Simulation summary

formula	symmetry	case	functional	result
Cr2WV	Fm-3m	(110)-oriented surface, film thickness 8.3 Å	r²SCAN	mean distance to the nearest neighbour 2.494 Å; distance between the film's outermost nuclei 6.186 Å; shortest distance between two atoms 2.479 Å
MoTe2	P-6m2	freestanding sheet, 3 ML	r2SCAN+rVV10	mean distance to the nearest neighbour 2.720 Å; height between the outermost atoms 17.96 Å; mean spacing of the layers 7.188 Å